DFT results

With LAK, we obtain for Zr3Pd4 (R-3) (r2SCAN structure) a G/A (ballistic) across (0001) of 0.436 ×10¹⁵ S/m², a G/A (ballistic) across (101̄0) of 0.304 ×10¹⁵ S/m², a G/A (ballistic) across (112̄0) of 0.303 ×10¹⁵ S/m² and a G/A (ballistic) across (101̄1) of 0.413 ×10¹⁵ S/m².